{"formula": "PbSiGe2", "sg": "R3m", "case": "Sn_Pb, 1 out of 7", "xc": "PET-MAD-S 1.6 (machine-learned potential)", "substitution energy [eV]": -0.56}
{"formula": "(11-20)-oriented θ-tantalum nitride surface", "case": "film thickness 5.9 Å", "xc": "MACE-MPA-0 (machine-learned potential)", "γ_surf [J/m²]": 2.63}
{"formula": "(0001)-oriented corundum-type titanium(III) oxide surface", "case": "film thickness 6.9 Å", "xc": "PBEsol", "γ_surf [J/m²]": 1.84}
{"formula": "NbTi3N4", "sg": "R-3m", "xc": "PBE", "electronic density of states near the Fermi level (within about 0.4 eV) [states/eV per atom]": 0.393}
{"formula": "Sb4SeS3I4", "sg": "Pm", "xc": "PBE+D3(BJ)", "electron band mass [mₑ]": 0.33}
{"formula": "ordered Ge0.75Si0.25", "sg": "P6_3mc", "case": "V_Si^×, 32-atom simulation cell", "xc": "GFN1-xTB (tight binding)", "calculated gap between the highest occupied and lowest unoccupied levels [eV]": 0.000}
{"formula": "(11-20)-oriented Al2NP surface", "sg": "R3m", "case": "film thickness 7.0 Å", "xc": "PBEsol", "VBM depth below vacuum [eV]": 5.31}
{"formula": "Al3CuPt", "sg": "P3m1", "xc": "r²SCAN", "electronic density of states near the Fermi level (within about 0.4 eV) [states/eV per atom]": 0.188}
{"formula": "delafossite LaCuO2", "sg": "R-3m", "case": "(11-20) surface, 7.6 Å film", "xc": "HSE06", "VBM depth below vacuum [eV]": 4.75}
{"formula": "pyrite-type palladium diselenide", "case": "V_Pd^×, 24-atom simulation cell", "xc": "vdW-DF-C09", "electronic density of states near the Fermi level (within about 0.4 eV) [states/eV per atom]": 0.552}
{"formula": "Cs2TeBr3Cl3", "sg": "Fmm2", "xc": "PET-OMAD-S (machine-learned potential)", "enthalpy of formation [eV/atom]": -1.30}
{"formula": "Si2CGe", "sg": "R3m", "xc": "PBEsol", "volume [Å³/atom]": 15.0}
{"formula": "ordered PbZr0.5Ti0.5O3", "sg": "I4mm", "case": "Zr_i^×, 30-atom cell, μi = μi(pure element)", "xc": "LDA", "remark": "doubtful: it includes the strain energy of another functional's geometry", "formation energy E_f [eV]": -0.94}
{"formula": "ordered SnS1.25Se0.75", "sg": "Pm", "case": "nanosheet, number of layers: 1", "xc": "LAK", "remark": "doubtful", "VBM depth below vacuum [eV]": 6.50}
{"formula": "(110)-oriented titanium orthosilicate surface", "sg": "Imm2", "case": "film thickness 9.7 Å", "xc": "HSE06", "calculated minimum direct band gap [eV]": 1.985}
{"formula": "Nb2PdS6", "case": "V_S^× (site 2 of 3) in a sheet, 27-atom cell, μi = μi(pure element)", "xc": "r²SCAN", "formation energy E_f [eV]": 2.15}